Compound	Case	Theory	Remark	Uncorrected E_form relative to the stoichiometric interface, with the nitrogen chemical potential set by N2 at 0 K [eV per N added]
wurtzite Al0.67Sc0.33N(0001) capacitor with short-circuited Al(111) electrodes	8 cation planes thick, ordered alloy with zigzag chains of the rarer cation, fcc Al strained to fit the film, abrupt single-domain model, with 1/3 N added for each outermost cation at its top interface, polarized toward the top interface	RPBE on r2SCAN+rVV10 geometries	not checked against measurements; an electrode reconstructed; an electrode reconstructed in the reference capacitor; includes any change in the interface's reconstruction	-1.68